r2SCAN+SOC run on tetragonal Ba2Pt4Ga3Sn (space group P-4m2) finished: N(E) within ~0.4 eV of EF = 0.469 states/eV per atom
DFT (PBEsol) run on monoclinic Mg2YGa4(001) surface (space group C2/c), thickness t = 14.4 Å finished: average nearest-neighbour interatomic distance = 2.629 Å, z_max − z_min of the slab's atomic positions = 13.61 Å, minimum distance between any two atoms = 2.439 Å
PBEsol+D3 run on Cs5AgBr4 (space group I4/mmm), (110) surface, 14.5 Å film finished: calculated smallest valence-to-conduction band gap at the same k-point = 2.032 eV
DFT (PBEsol) run on rhombohedral La2Rh3Ge (space group R-3m), neutral Ge vacancy defect (v_Ge), 24-atom supercell finished: N(E) within ~0.4 eV of EF = 0.489 states/eV per atom
r2SCAN meta-GGA run on Cs2Mn3Se4 (space group Ibam) (remark: not the ground state) finished: largest local magnetic moment (spin contribution) = 4.507 μ_B
r2SCAN meta-GGA run on orthorhombic FeSn2 (space group Fmmm), substitutional As on the Fe site (As_Fe), substituted fraction x = 1/12 finished: cell parameter a = 5.331 Å, unit-cell edge length b = 9.420 Å, c-axis length = 9.496 Å, doped-site bond distance d_avg, averaged over the 10 nearest neighbours = 2.914 Å, change in cell volume per atom = 3.321 %
HSE06 hybrid DFT run on monoclinic SrCa3Zn (space group Cm) finished: calculated electronic band gap = 0.00 eV
rVV10 run on nevskite (BiSe) (space group P-3m1), V substituting for Bi (site 1 of 3), 1 in 18 (remark: doubtful: the moment doesn't fit the electron count, so bands are partly filled on this k-mesh) finished: net spin magnetisation per cell = 2.222 μ_B, largest local magnetic moment (spin contribution) = 2.093 μ_B
r2SCAN meta-GGA run on hexagonal Ti2Ge (space group P-62m) finished: V/N = 16.2 A^3/atom
DFT-LDA run on B4CO4 (space group I-4), (110) surface, 8.1 Å film (remark: doubtful: it includes the strain energy of another functional's geometry) finished: E_surf = 1.56 J m-2
DFT (PBEsol) run on GdAl2Si2 (space group P-3m1), Ca substituting for Gd, 1 in 6 finished: N(E) within ~0.4 eV of EF = 0.648 states/eV per atom, spin polarisation near the Fermi level = -54.24 %, net spin magnetisation per cell = 35.1 μ_B, largest local magnetic moment (spin contribution) = 6.971 μ_B
GAM run on RuNi4Al5 (space group P4/mmm), (110) surface, 6.2 Å film (remark: doubtful: it includes the strain energy of another functional's geometry) finished: E_surf = 2.28 J m-2